Sc3AsSe3 in I4132, (110) surface by r2SCAN+rVV10 → γ_surf 0.84 J/m²
orthorhombic Dy2MgTa2WN6(3 1 0) slab in Cmcm by r²SCAN → γ_surf 2.22 J/m²
rhombohedral barium hexafluorohafnate (BaHfF6) in R-3, (11-20) facet by r²SCAN → γ_surf 0.27 J/m²
orthorhombic HfZrCu(0 1 0) slab in Fmmm by r²SCAN → γ_surf 1.93 J/m²
triclinic Gd4Ti3O12(0 1 -1) slab in P-1 by r²SCAN → γ_surf 1.20 J/m²
rhombohedral Sc2PtB3C3Bi(10-17) slab in R3 by r²SCAN → γ_surf 1.41 J/m²
trigonal copper(I) sulfide (Cu2S) in P-3m1, (01-11) facet by r2SCAN+rVV10 (remark: perhaps lowered by a distortion) → γ_surf 0.32 J/m²
cubic PdCu6Zn(1 0 0) slab in Fm-3m by r²SCAN → γ_surf 1.64 J/m²
Ta3Sb in Pm-3n, (221) surface by PBEsol → γ_surf 2.27 J/m²
tetragonal Pt2AlSi3(1 0 1) slab in P-4m2 by r²SCAN → γ_surf 1.09 J/m²
tetragonal ordered ZnSe0.2S0.8(1 0 0) slab in I-4m2 by r²SCAN → γ_surf 0.51 J/m²
orthorhombic sodium zinc antimonide (NaZnSb) in Pbca, (0 0 1) facet by r²SCAN → γ_surf 0.37 J/m²
NdAlO3 in R-3c, (12-32) surface by r2SCAN+rVV10 → γ_surf 1.96 J/m²
monoclinic potassium tetrasilicate (K2Si4O9) in C2/m, (0 0 1) facet by r²SCAN → γ_surf 0.32 J/m²
rhombohedral Y2Mg2Zn15(01-12) slab in R-3m by r²SCAN → γ_surf 1.17 J/m²
orthorhombic (O2)NbF6(0 1 1) slab in Immm by r2SCAN+rVV10 (remark: perhaps lowered by a distortion) → γ_surf 0.17 J/m²